r2SCAN+rVV10 run on GaMe3 adsorbed on bare amorphous HfO2, coverage 0.84 per nm², intact (remark: one small patch, and a learned potential made the glass) finished: shortest adsorbate–surface C–Hf distance = 2.64 Å, shortest adsorbate–surface H–Hf distance = 2.27 Å, shortest adsorbate–surface Ga–O distance = 2.00 Å, largest change in Ga-C bond length on adsorption = 0.107 Å, largest change in C-H bond length on adsorption = 0.012 Å